Computed values

Formula, System, Functional, Remark, s-channel spin population in the atom's projector augmented-wave sphere [electrons], Atomic p spin population (PAW sphere) [electrons], nd↑ − nd↓ in the atom's PAW sphere [electrons]
amorphous In-Ga-Zn-O (In:Ga:Zn = 2:1:2), "Zn atom (neighbours O at 1.91, 1.93 and 1.95 Å; nearest metal Zn at 2.88 Å; 2.29 Å from the defect) at an O vacancy (charge +1; the missing O was bonded to 2 In and 1 Zn; nearest metals In at 2.0 Å, In at 2.1 Å, Zn at 2.3 Å, Zn at 2.9 Å and Ga at 3.6 Å)", r2SCAN, a learned potential made the glass; it may ionize in a larger cell; this form is never the stable one in HSE06, 0.008, 0.009, 0.008